formula; space group; system; theory; remark; result
H in a subsurface interstitial site of TiN(100); -; H coverage of 1.4 atoms/nm², most favorable site 2.15 to 4.3 Å beneath the surface; rev-vdW-DF2; -; "frozen-host frequency of the lowest-lying of the three vibrational modes of the hydrogen atom 1227 cm-1; frequency ν of the second stiffest of the three localized H modes with the host held fixed 1341 cm-1; H local vibrational mode (LVM) frequency, highest of three, host frozen 1365 cm-1"
niobium carbide; No. 225; vacancy-mediated Os diffusion, C-site substitutional–vacancy pair, vacancy also on the C site; DFT-r2SCAN; -; "QTAIM (Bader) net atomic charge of Os at the saddle point -1.06 e; magnetic moment of Os at the transition state 0 μB; defect relaxation volume in the saddle-point configuration 19.2 Å^3; minimum Os-C distance at the transition state 2.02 Å; minimum Os-Nb distance at the transition state 2.42 Å"
amorphous In-Zn mixed oxide with a molar In-to-Zn ratio of 1:5; -; O atom (bonded to 1 In and 4 Zn at 2.01 to 2.31 Å), melt-quench model no. 5, without defects; LAK on r²SCAN geometries; "such values missed their lab check; a learned potential made the glass"; electric quadrupole coupling constant C_Q of the O-17 nucleus 2.37 MHz
exchange reaction TiBr4(g) + Ga(CH3)3(g) → Ti(CH3)Br3(g) + Ga(CH3)2Br(g); -; -; transition-state theory with Eckart tunneling on r²SCAN-D4//ωB97X-D3(BJ); not checked against measurements; "log₁₀ of the second-order rate constant (cm³ molecule⁻¹ s⁻¹) in the infinite-pressure limit at 100 °C -18.3; log₁₀ of the second-order rate constant (cm³ molecule⁻¹ s⁻¹) in the infinite-pressure limit at 200 °C -17.6; log₁₀ of the second-order rate constant (cm³ molecule⁻¹ s⁻¹) in the infinite-pressure limit at 300 °C -17.1; log₁₀ of the second-order rate constant (cm³ molecule⁻¹ s⁻¹) in the infinite-pressure limit at 400 °C -16.7"
h-boron nitride; -; Be_B-Be_B complex, at the measured lattice, charge +1, spin 3/2, about C1 symmetry, nucleus: B with 3 N at 1.42 to 1.45 Å, 3.12 Å from the atom with the most spin; r²SCAN on HSE06 geometries; -; "e²qQ/h for ¹¹B 3.78 MHz; spin density integrated over the atom's Voronoi cell -0.018 electrons"
an intermediate of the gas-phase ligand exchange Sc(Me-amd)Cp2 + AlCl3 → Sc(Me-amd)CpCl + AlCpCl2; -; "singlet, with both the old and the new bonds; Me-amd: N,N'-dimethylacetamidinate"; PW6B95-D3(BJ)//ωB97X-D3(BJ); not checked against measurements; enthalpy at 298 K with respect to the infinitely separated reactants -89.4 kJ mol⁻¹
scandium trialuminide; No. 221; Ga on Al's site at the coherent twin boundary on (111), mirror-type twin boundary; r²SCAN (VASP); "not checked against measurements; no larger than its uncertainty"; change in the fault energy per 1% of sites (of the Al sites, estimated for a dilute random solution) 0.2 mJ/m²
amorphous-phase Hf2Si2O5N2; -; reaction Hf-N + H2 → Hf-H + H-N of one molecule with one Hf-N bond, d(Hf–N) = 2.05 Å at one site picked for a low product energy, attacked Hf coordination 3 N + 3 O, leaving N coordination 1 Si + 2 Hf, ∠ to bond 116° and 130°; r²SCAN on r²SCAN+rVV10 geometries; "barely checked against measurements; a learned potential made the glass; probably about 0.2 eV too low, to judge by coupled cluster on molecules; the search is unsure in glasses with a metal; the attacked bond doesn't fully break"; "relative TS energy ΔE_TS (w.r.t. the gas-phase reactant and guest-free glass) 0.94 eV; transition-state energy above the molecule's lowest state beside the bond 0.45 eV"
H interstitial in amorphous Sn-Zn-O (Sn:Zn = 2:1); -; avg. over sites; DFT-r2SCAN; "a learned potential made the glass; not checked against measurements; the RPA puts such levels lower in energy"; charge transition level ε(+1/-1) below the CBM with the -1 state restricted to the hydride -1.35 eV
cobalt monosilicide; No. 198; N_i, lowest-energy site, N coordinated by 2 Si and 3 Co; DFT-r2SCAN; -; "minimum N-Si distance 1.69 Å; minimum N-Co distance 1.81 Å; N offset from the nearest ideal Si position 1.31 Å"
(101) surface of α-cristobalite SiO2 with 4.9 Q³ silanols/nm²; -; band of the Si-O stretch of OH bonded to Ru and Si (one mode per cell) at the reacting site after the step O-Ru(C5H5)* + H2O → O-Ru(OH)* + CpH (earlier: RuCp2 binds at O-H and loses Cp as CpH), 1.6 nm² surface cell; DFT-PBEsol; the product may have lower forms; average length of the bonds undergoing the stretching vibration 1.677 Å
Ru(CO)2(ads) → Ru(CO)(ads) + CO(ads) on Ru(0001); -; -; harmonic transition-state theory on r²SCAN+rVV10//rev-vdW-DF2; "the same calculation in rev-vdW-DF2 missed its lab check on barriers; a ligand is bound by another atom than usual"; "log₁₀ of the forward rate constant k_f (s⁻¹) at 200 °C 8.0; log₁₀ of the forward rate constant k_f (s⁻¹) at 300 °C 9.0; log₁₀ of the forward rate constant k_f (s⁻¹) at 400 °C 9.7"
the gas-phase protolysis In(CH3)2(OH) + H2O → In(CH3)(OH)2 + CH4; -; -; transition-state theory with Eckart tunneling on r²SCAN-D4//ωB97X-D3(BJ); the same calculation in ωB97M-V missed its lab check on rates; "log₁₀ of the second-order rate constant (cm³ molecule⁻¹ s⁻¹) in the infinite-pressure limit at 100 °C -19.1; log₁₀ of the second-order rate constant (cm³ molecule⁻¹ s⁻¹) in the infinite-pressure limit at 200 °C -18.0; log₁₀ of the second-order rate constant (cm³ molecule⁻¹ s⁻¹) in the infinite-pressure limit at 300 °C -17.2; log₁₀ of the second-order rate constant (cm³ molecule⁻¹ s⁻¹) in the infinite-pressure limit at 400 °C -16.6"
ferroelectric Pca2_1 Hf0.5Zr0.5O2(001) film sandwiched between Mo(110) electrodes under short-circuit conditions; -; monodomain layer 8 cation planes thick, ordered cation sublattice, abrupt junctions, bcc Mo strained to be commensurate with the layer, P measured from cubic fluorite, F-rich upper interface (1/2 extra per outermost cation), polarized toward it; TASK on r²SCAN+rVV10 geometries; not checked against measurements; out-of-plane internal field E_int in the film (positive if parallel to the polarization) 1.6 MV/cm
Ta2AlC; No. 194; vacancy-mediated Rh diffusion, Al-site substitutional–vacancy pair, vacancy also on the Al site; DFT-r2SCAN; "this method missed its lab check; diffusion in real samples may be far faster"; E_a for diffusion, equilibrium c_v, vs. bulk Al 3.91 eV
crystalline InGaZnO4 (R3m) at a substitutional V doping level of 1.4×10²¹/cm³ (Zn-site fraction 11.1%); -; gallium and zinc occupying different crystal layers, neutral dopant superlattice, r2SCAN cell parameters of the undoped host, SOC excluded; DFT-r2SCAN; not checked against measurements; "energy shift on doping of the lowest component of the split valence band maximum in the majority-spin channel -0.187 eV; spectral weight of the lowest component of the split valence band maximum in the majority-spin channel 69 %; doping-induced shift of the second-lowest level of the split valence band edge (majority spin) 4.058 eV; spectral weight of the second-lowest VBM-derived level (majority spin) 14 %"